According to r²SCAN with HSE06's shift, amorphous Ge8In7Se67Te18 (remark: a learned potential made the glass) has a refractive index at 1550 nm of 3.137.
At the r²SCAN with HSE06's shift level, Ge24Sb38Se38 glass (remark: a learned potential made the glass) shows a refractive index at 1550 nm of 4.429.
At the r²SCAN with HSE06's shift level, In20Ge12As9Te59 glass (remark: a learned potential made the glass) shows a refractive index at 1550 nm of 3.972.
According to r²SCAN with HSE06's shift, amorphous Ge21Si18S61 (remark: a learned potential made the glass) has a refractive index at 1550 nm of 2.166.
According to r²SCAN with HSE06's shift, amorphous Ge41As13Te25S21 (remark: a learned potential made the glass) has a refractive index at 1550 nm of 3.962.
At the r²SCAN with HSE06's shift level, Ge43Te17S40 glass (remark: a learned potential made the glass) shows a refractive index at 1550 nm of 3.181.
At the r²SCAN with HSE06's shift level, amorphous As30Ge30Se40 (remark: a learned potential made the glass) shows a refractive index at 1550 nm of 3.220.
At the r²SCAN with HSE06's shift level, Ag22Ge19As29Se30 glass (remark: a learned potential made the glass) shows a refractive index at 1550 nm of 4.230.
According to r²SCAN with HSE06's shift, Ge33Te33Se34 glass (remark: a learned potential made the glass) has a refractive index at 1550 nm of 3.297.
According to r²SCAN with HSE06's shift, Ge43Sb20Te19Se18 glass (remark: a learned potential made the glass) has a refractive index at 1550 nm of 4.736.
At the r²SCAN with HSE06's shift level, Ga29Ge40Te31 glass (remark: a learned potential made the glass) shows a refractive index at 1550 nm of 4.307.
At the r²SCAN with HSE06's shift level, Ga18As22S60 glass (remark: a learned potential made the glass) shows a refractive index at 1550 nm of 2.391.
At the r²SCAN with HSE06's shift level, In13Ge7Te80 glass (remark: a learned potential made the glass) shows a refractive index at 1550 nm of 4.612.
According to r²SCAN with HSE06's shift, amorphous Ge21Se68Te11 (remark: a learned potential made the glass) has a refractive index at 1550 nm of 2.635.
According to r²SCAN with HSE06's shift, amorphous Si29Ga8Se63 (remark: a learned potential made the glass) has a refractive index at 1550 nm of 2.172.
According to r²SCAN with HSE06's shift, In6Ge23Se71 glass (remark: a learned potential made the glass) has a refractive index at 1550 nm of 2.502.
According to r²SCAN with HSE06's shift, amorphous Ge15Se50Te35 (remark: a learned potential made the glass) has a refractive index at 1550 nm of 3.211.
According to r²SCAN with HSE06's shift, Ge44Sb25Se31 glass (remark: a learned potential made the glass) has a refractive index at 1550 nm of 4.475.
At the r²SCAN with HSE06's shift level, As13Sb32Te55 glass (remark: a learned potential made the glass) shows a refractive index at 1550 nm of 4.961.
At the r²SCAN with HSE06's shift level, Ge40As17Se43 glass (remark: a learned potential made the glass) shows a refractive index at 1550 nm of 3.438.
At the r²SCAN with HSE06's shift level, amorphous Si20Se50Te30 (remark: a learned potential made the glass) shows a refractive index at 1550 nm of 2.796.
According to r²SCAN with HSE06's shift, amorphous Ge29Ga14Te57 (remark: a learned potential made the glass) has a refractive index at 1550 nm of 4.105.
According to r²SCAN with HSE06's shift, Ge45As8Te19Se28 glass (remark: a learned potential made the glass) has a refractive index at 1550 nm of 3.987.
At the r²SCAN with HSE06's shift level, amorphous Ge38As14Se48 (remark: a learned potential made the glass) shows a refractive index at 1550 nm of 3.286.